Q: What does r²SCAN give for BaMnSn in P4/nmm?
A: The maximum atomic magnetic moment μ_max is 4.30 Bohr magnetons, the saturation magnetic polarisation Js is 0.00 T, the absolute spin polarisation at the Fermi level is 0.0 % and the energy change from FM to the most stable non-FM ordering is -144 meV per magnetic atom.